DFT results

1. CuSrBa<sub>3</sub>O<sub>5</sub> (Pmmn): r²SCAN ΔE vs. competing phases 22 meV per atom
2. Pd<sub>6</sub>As<sub>2</sub>Se<sub>11</sub> (P1): r²SCAN ΔE vs. competing phases 38 meV per atom